{"compound": "ordered Hf1.5Zr0.5Co", "space_group": "Pmc21", "method": "HISS", "theoretical bandgap energy [eV]": 0.00}
{"compound": "MgLaYAl (110)", "space_group": "F-43m", "system": "5.3 Å thick", "method": "DFT-r2SCAN", "theoretical bandgap energy [eV]": 0.00}